Calculated properties

| crystal | case | method | remark | nuclear quadrupole coupling constant C_Q of ¹⁷O [MHz] |
|---|---|---|---|---|
| non-crystalline InGaZnO4 formed by cooling at 270 kelvin per picosecond | O atom (bonded to 1 In, 1 Ga and 1 Zn at 1.80 to 2.25 Å), defect-free, melt-quenched sample 4 | r²SCAN with semicore states | such values missed their lab check; a learned potential made the glass; the sign means little, as η is near 1 | 4.28 |